DFT results

DFT (r2SCAN) run on cubic Pt1 Zn7 (Fm3̄m), neutral C interstitial, 32-atom supercell, Zn-rich conditions finished: ΔEf = 2.93 eV
EAM (force field) run on tetragonal Ag2 Cu1 Mg1 (I4̄m2) finished: C44 = 42.95 GPa, VRH Poisson's ratio = 0.386
HSE12s+SOC run on (101̄0) trigonal Br6 Li1 Rb2 Rh1 surface (P3̄m1), slab thickness = 6.3 Å finished: electron affinity (EA) = 3.21 eV
HSEsol+SOC run on monoclinic Bi1 Ga1 Sb2 Se6 (Cm), ultrathin sheet, layer count 1 (remark: doubtful) finished: electron affinity (EA) = 5.06 eV
DFT (PBEsol) run on TiTaW (P3m1), (11-20) surface, 4.5 Å film finished: surface formation energy = 2.64 J/m2
DFT (r2SCAN) run on Fe1 Sn1, film with its surfaces parallel to the (101̄1) planes, approximately 8 Å thick, with In on the outermost Sn sites finished: net magnetization = 1.34 μB per atom
rMS-RPBEl run on ramsdellite TiO₂ (Pnma), Ge on the O site (site 2 of 2), substitution level 1/16 (remark: doubtful: it includes the strain energy of another functional's geometry) finished: substitutional energy = 6.66 eV
PET-OMAD-S (machine-learned potential) run on tetragonal Cu2 Rh1 Sc1 (I4/mmm) finished: E_form = -0.46 eV/atom
hybrid DFT (HSE06) run on (010) monoclinic Be1 Te2 Zn1 surface (Cm), slab thickness = 8.2 Å finished: calculated VBM–CBM gap = 2.73 eV
HSEsol run on CsNaZnS2, (001) film, about 8 Å thick (on the ordered crystal's own axes), with Te for the outermost S finished: ionization potential = 5.35 eV
hybrid DFT (HSE06) run on (112̄0) rhombohedral Ba1 Br1 P1 Sr1 surface (R3m), slab thickness = 9.0 Å finished: calculated VBM–CBM gap = 1.78 eV
optPBE-vdW run on hexagonal N1 Ta1 (P6̄2m), Li on the Ta site (6-fold site), substitution level 1/18 finished: DOS near EF (about ±0.4 eV) = 0.172 states/eV per atom
EAM (force field) run on trigonal Cu9 Ni1 Pt2 (P3̄m1) finished: volume per atom = 11.6 Å3/atom
DFT (r2SCAN) run on ScInAl (P-6m2), (11-20) surface, 11.6 Å film finished: mean distance to the closest neighbouring atom = 2.846 Å, film thickness measured between the outermost atomic centers = 9.836 Å, minimum distance between any two atoms = 2.688 Å
OFR2 run on tetragonal Ir1 Si3 U1 (I4mm), Pt on the Ir site, substitution level 1/5 finished: DOS near EF (about ±0.4 eV) = 0.783 states/eV per atom, near-EF spin polarization = 55.41 %, total magnetic moment per cell = 12.41 μ_B, largest on-site spin moment = 2.265 μ_B
rev-vdW-DF2 run on cubic Hf4 Ni1 Pd7 Sn4 (P4̄3m) finished: calculated VBM–CBM gap = 0.00 eV
DFT (PBEsol) run on (001) orthorhombic Co1 La1 Sr1 surface (Cmcm), slab thickness = 7.9 Å finished: surface formation energy = 0.61 J/m2
vdW-DF3-opt1 run on (110) cubic Rh1 Ru1 Ti2 surface (Fm3̄m), slab thickness = 4.3 Å finished: DOS near EF (about ±0.2 eV) = 0.910 states/eV per atom
SevenNet-0 (machine-learned potential) run on Sc2GaAlO6 (R-3) finished: E_form = -2.93 eV/atom
vdW-DF3-opt2 run on tetragonal S1 Zr1 (P4/nmm), La on the Zr site, substitution level 1/16 finished: DOS near EF (about ±0.4 eV) = 0.600 states/eV per atom
DFT (PBEsol) run on orthorhombic Co1 In6 Ni1 (Pmn2₁) (remark: doubtful: the average over energy may be far from the value at the Fermi level itself, and can even change the other way) finished: DOS near EF (about ±0.4 eV) = 0.469 states/eV per atom
TM run on orthorhombic Ge3 Si1 Sn4 (Pmm2), neutral vacancy on the Sn sublattice (site 4 of 4), 32-atom supercell finished: DOS near EF (about ±0.4 eV) = 0.227 states/eV per atom
HISS run on (112̄0) hexagonal Ca1 Ni1 Si2 surface (P6₃/mmc), slab thickness = 5.8 Å (remark: doubtful) finished: DOS near EF (about ±0.2 eV) = 0.338 states/eV per atom
DFT (LDA) run on (100) orthorhombic Au1 Pt1 surface (Cmmm), slab thickness = 8.3 Å (remark: doubtful) finished: DOS near EF (about ±0.2 eV) = 0.978 states/eV per atom